Simulation summary

[DFT-r2SCAN] 6H-perovskite Ba3YRu2O9, (0001) surface plane: meta-GGA (r2SCAN) adsorption energy for *H = -0.668 eV
[DFT-r2SCAN] tetragonal YSi2, (112) surface plane, slab: large: meta-GGA (r2SCAN) adsorption energy for *H = -0.018 eV
[DFT-r2SCAN] La3Ni4Ga4 (space group I-43m, #217), (211) surface plane: meta-GGA (r2SCAN) adsorption energy for *H = -1.06 eV, r2SCAN Ead(CO) = -2.455 eV, r²SCAN adsorption energy difference ΔE_H − ΔE_CO = 1.40 eV
[DFT-r2SCAN] Hf3TaFe8 (space group P3m1, #156), (10-10) surface plane: meta-GGA (r2SCAN) adsorption energy for *H = -1.06 eV, meta-GGA (r2SCAN) adsorption energy for *S = -3.61 eV, E_ads(H) − E_ads(S) (r2SCAN) = 2.55 eV
[DFT-r2SCAN] D022 TaAl3, (112) surface plane: meta-GGA (r2SCAN) adsorption energy for *H = -0.67 eV
[DFT-r2SCAN] TiNb2C3 (space group Immm), (010) surface: meta-GGA (r2SCAN) adsorption energy for *H = 0.07 eV
[DFT-r2SCAN] NiCd (space group Fd-3m, #227), (111) surface plane: meta-GGA (r2SCAN) adsorption energy for *H = -0.38 eV, r2SCAN Ead(CO) = -2.145 eV, r²SCAN adsorption energy difference ΔE_H − ΔE_CO = 1.77 eV
[DFT-r2SCAN] Ta2Mn3Si (space group P63/mmc, #194), (11-20) surface plane: meta-GGA (r2SCAN) adsorption energy for *H = -0.88 eV, meta-GGA (r2SCAN) adsorption energy for *Cl = -2.38 eV, E_ads(H) − E_ads(Cl) (r2SCAN) = 1.49 eV
[DFT-r2SCAN] ZrNiAl (space group P-62m, #189), (11-21) surface plane: meta-GGA (r2SCAN) adsorption energy for *H = -1.151 eV, r2SCAN Ead(CO) = -2.18 eV, r²SCAN adsorption energy difference ΔE_H − ΔE_CO = 1.03 eV
[DFT-r2SCAN] K3Au4 (space group Cmcm, #63), (010) surface plane: meta-GGA (r2SCAN) adsorption energy for *H = -0.10 eV, r2SCAN Ead(OOH) = 2.547 eV, r²SCAN adsorption energy difference ΔE_H − ΔE_OOH = -2.65 eV
[DFT-r2SCAN] CuRh2O4 (space group I41/amd), (101) surface: meta-GGA (r2SCAN) adsorption energy for *H = -1.39 eV, meta-GGA (r2SCAN) adsorption energy for *S = -0.57 eV, E_ads(H) − E_ads(S) (r2SCAN) = -0.82 eV
[DFT-r2SCAN] η-Mo3Co3C, (111) surface plane: meta-GGA (r2SCAN) adsorption energy for *H = -1.01 eV
[DFT-r2SCAN] Hf3C2 (space group Fddd, #70): meta-GGA (r2SCAN) adsorption energy for *H = -0.877 eV
[DFT-r2SCAN] Co3ZnN (space group Pm-3m), (100) surface: meta-GGA (r2SCAN) adsorption energy for *H = -0.58 eV, meta-GGA (r2SCAN) adsorption energy for *S = -2.48 eV, E_ads(H) − E_ads(S) (r2SCAN) = 1.90 eV
[DFT-r2SCAN] Cr4Al (space group I4/mmm), (110) surface, slab: large: meta-GGA (r2SCAN) adsorption energy for *H = -0.85 eV, r2SCAN Ead(OH) = -1.74 eV, r²SCAN adsorption energy difference ΔE_H − ΔE_OH = 0.89 eV
[DFT-r2SCAN] Cu6ZnAl6 (space group Immm, #71), (001) surface plane, slab: large: meta-GGA (r2SCAN) adsorption energy for *H = -0.393 eV
[DFT-r2SCAN] NpPd8 (space group I4/mmm, #139), (301) surface plane: meta-GGA (r2SCAN) adsorption energy for *H = -0.68 eV, meta-GGA (r2SCAN) adsorption energy for *O = 0.02 eV, E_ads(H) − E_ads(O) (r2SCAN) = -0.70 eV
[DFT-r2SCAN] ZrMn2 (space group P63/mmc, #194), (10-10) surface plane: meta-GGA (r2SCAN) adsorption energy for *H = -0.97 eV, meta-GGA (r2SCAN) adsorption energy for *S = -3.38 eV, E_ads(H) − E_ads(S) (r2SCAN) = 2.41 eV
[DFT-r2SCAN] Co2MnAl (space group Fm-3m), (110) surface: meta-GGA (r2SCAN) adsorption energy for *H = -1.07 eV, meta-GGA (r2SCAN) adsorption energy for *S = -2.822 eV, E_ads(H) − E_ads(S) (r2SCAN) = 1.75 eV
[DFT-r2SCAN] FeB-type HfSi, (101) surface plane, slab: large: meta-GGA (r2SCAN) adsorption energy for *H = -1.36 eV
[DFT-r2SCAN] Hf2GaSi (space group P21/m): meta-GGA (r2SCAN) adsorption energy for *H = -0.69 eV, meta-GGA (r2SCAN) adsorption energy for *N = -1.64 eV, E_ads(H) − E_ads(N) (r2SCAN) = 0.95 eV
[DFT-r2SCAN] Hf3Ga2Sb (space group Pbcm, #57), (100) surface plane: meta-GGA (r2SCAN) adsorption energy for *H = -0.96 eV, r2SCAN Ead(CO) = -2.33 eV, r²SCAN adsorption energy difference ΔE_H − ΔE_CO = 1.37 eV
[DFT-r2SCAN] Sc4Sb3Se (space group Cmmm, #65) (remark: +0.22 eV on another face): meta-GGA (r2SCAN) adsorption energy for *H = 0.50 eV
[DFT-r2SCAN] YZr4N4 (space group I4/m, #87), (310) surface plane: meta-GGA (r2SCAN) adsorption energy for *H = -0.81 eV, r2SCAN Ead(OH) = -2.13 eV, r²SCAN adsorption energy difference ΔE_H − ΔE_OH = 1.32 eV
[DFT-r2SCAN] GdMoB4 (space group Pbam), (211) surface: meta-GGA (r2SCAN) adsorption energy for *H = -1.43 eV, r2SCAN Ead(OH) = -2.198 eV, r²SCAN adsorption energy difference ΔE_H − ΔE_OH = 0.77 eV
[DFT-r2SCAN] Ni2ZrGe (space group P63/mmc), (10-12) surface: meta-GGA (r2SCAN) adsorption energy for *H = -0.883 eV, r2SCAN Ead(CO) = -2.32 eV, r²SCAN adsorption energy difference ΔE_H − ΔE_CO = 1.44 eV
[DFT-r2SCAN] Zr5Hg4 (space group P63/mcm, #193), (10-10) surface plane: meta-GGA (r2SCAN) adsorption energy for *H = -1.39 eV
[DFT-r2SCAN] alpha-Nb2C (space group Pnma, #62), (011) surface plane: meta-GGA (r2SCAN) adsorption energy for *H = -1.29 eV, meta-GGA (r2SCAN) adsorption energy for *S = -3.44 eV, E_ads(H) − E_ads(S) (r2SCAN) = 2.15 eV
[DFT-r2SCAN] 6H-Ba3Cr2MoO9, (11-20) surface plane: meta-GGA (r2SCAN) adsorption energy for *H = -0.487 eV, r2SCAN Ead(CO) = -0.95 eV, r²SCAN adsorption energy difference ΔE_H − ΔE_CO = 0.46 eV
[DFT-r2SCAN] PrNiGe2 (space group Cmcm, #63), (131) surface plane: meta-GGA (r2SCAN) adsorption energy for *H = -0.251 eV, r2SCAN Ead(CO) = -1.86 eV, r²SCAN adsorption energy difference ΔE_H − ΔE_CO = 1.61 eV
[DFT-r2SCAN] TlCu2O2 (space group Imma, #74), (110) surface plane: meta-GGA (r2SCAN) adsorption energy for *H = -0.899 eV
[DFT-r2SCAN] NbWB (space group Cmcm, #63): meta-GGA (r2SCAN) adsorption energy for *H = -1.10 eV, r2SCAN Ead(OH) = -1.723 eV, r²SCAN adsorption energy difference ΔE_H − ΔE_OH = 0.62 eV